Computed values

Sr3In11 in C2/m, K substituting for Sr (12-fold site), 1 in 6 by HSE06 → substitution energy 1.07 eV
Bi₂Se₃O₁₀ in C2/c, Te at the Bi position, site fraction 1/4 by WC → net spin moment of the cell 1 μB, largest spin moment on one atom 0.294 μB
Nb3B4 in C2/m, In substituting for Nb (7-fold site), 1 in 15 by r²SCAN+SOC (remark: doubtful: it includes the strain energy of another functional's geometry) → substitution energy 3.98 eV
CdHg₂S₃ in Cmc2₁ by MS1 (remark: doubtful: it includes the strain energy of another functional's geometry) → formation energy -0.29 eV per atom
Zr₈Pd₅Pt₃Sn₂Ge₂Si₄ in Cm by r2SCAN → volume 19.6 Å³ per atom
SrAg₂Te₂ in C2/c by optPBE-vdW → hole mass (harmonic mean over directions) 0.383 m_e
Ga₂AlN₃ in Pm, Hg at the Al position (site 2 of 2), site fraction 1/8 by LDA (remark: doubtful: it includes the strain energy of another functional's geometry) → substitution energy 6.57 eV
Sn₄GeTe₅ in I4, Pb at the Ge position, site fraction 1/4 by WC → calculated widest gap near the Fermi level 0.576 eV, calculated gap between filled and empty levels 0.576 eV
ScZr3Ru4 in R-3m by optB88-vdW → density of states within about 0.4 eV of the Fermi level 0.327 states/eV per atom
Ba₂SbAs₃P₂ in P1 by HSE06 → calculated band gap 0.84 eV
Pd₃S₄ in Fd3̄m, neutral S on the Pd site (6-fold site), S-rich case, periodic cell with 56 atoms by PBEsol → formation energy 1.15 eV
RhNiCu2 in I-4m2, Pt substituting for Rh, 1 in 8 by EV93 → density of states within about 0.4 eV of the Fermi level 1.024 states/eV per atom, spin polarisation near the Fermi level -36.94 %, net spin moment of the cell 8.899 μB, largest spin moment on one atom 0.624 μB
(110) Ga₃As₂Sb surface in Cmc2₁, 12.1 Å thick film by HSE06 → ionization potential 5.21 eV
(112̄0) CsBiSTe surface in R3m, 6.5 Å thick film by HLE17 → ionization potential 5.75 eV
TaW3S2Se6 in Pmm2, Te substituting for Se (site 1 of 3), 1 in 12 by HSE06 → density of states within about 0.4 eV of the Fermi level 0.262 states/eV per atom
BaMg₂PNO₈ in P3 by MACE-MPA-0+D3(BJ) (machine-learned potential) → volume 14.7 Å³ per atom